Computed values

cluster of 6 Re atoms on Si(111) with each top Si atom bonded to one CH₃, putative global minimum, unreacted with the surface by PBEsol (remark: the same calculation in r2SCAN+rVV10 missed its lab check) -> ΔE per atom relative to bulk metal 3.59 eV, mean adsorption energy per atom relative to free atoms (positive = exothermic) 5.19 eV
diffusion of the pair of substitutional Ru and a vacancy on Ni sites along the (011) twin boundary in MnP-type NiSi by r2SCAN (remark: not checked against measurements) -> E_segr vs the same defect in bulk NiSi (<0 = bound) -0.25 eV
carbon [Fd3̄m], S-H pair (S_C–Hᵢ), charge -1, Cs symmetry, local vibrational mode: the 2nd highest of 3, a bend or wag of H across its bond to S by RPBE at r2SCAN's lattice -> mode frequency (harmonic) 1959 cm^-1
CH₂CHCC adsorbate on Rh(100) by rev-vdW-DF2 (remark: this method missed its lab check) -> E_form using CH₄ gas and H₂ gas as references 3.43 eV